HSE06 on r²SCAN+rVV10 geometries run on a free-standing (001) film of 6 cation layers cut from polar orthorhombic (Pca21) HfO2, polar axis c, with 2 HCl taken up on each face per 26 Å² cell, faces named by its polarization as cut (remark: not checked against measurements; the film left that phase as it relaxed, and what it became depends on the search) finished: surface excess energy per unit area relative to the parent crystal and gaseous HCl at 0 K, averaged over both sides = -0.050 J m-2, ΔE vs. bulk m-phase (P21/c) and free HCl at 0 K = 58.7 meV per cation
HSE06 on r²SCAN+rVV10 geometries run on isolated slab with 3 metal-atom layers built from bulk ferroelectric Pca21 Hf0.5Zr0.5O2 in the (111) orientation, polar axis c, Hf and Zr in alternate planes, in-plane lattice relaxed, with areas as cut, bare (remark: not checked against measurements; includes the effect of the field from its faces' net charge) finished: surface excess energy per unit area relative to the parent crystal, averaged over both sides = 1.165 J m-2, ΔE_tot w.r.t. the bulk P21/c phase = 616.4 meV per cation
r²SCAN on r²SCAN+rVV10 geometries run on a free-standing (111) film of 2 cation layers cut from polar orthorhombic (Pca21) ZrO2, polar axis c, 1×2 cell, with 1 × (O²⁻ added on the positive face and O²⁻ taken off on the negative face) per 92 Å² cell, faces named by its polarization as cut (remark: not checked against measurements; the film left that phase as it relaxed, and what it became depends on the search) finished: surface excess energy per unit area relative to the parent crystal, averaged over both sides = 1.094 J m-2, ΔE_tot w.r.t. the bulk P21/c phase = 830.9 meV per cation, reaction energy per pair of charges placed on the surfaces, relative to the clean slab (negative if favourable) = -1.558 eV, electron potential energy in vacuum outside the positive polar surface minus that outside the negative one = 0.04 eV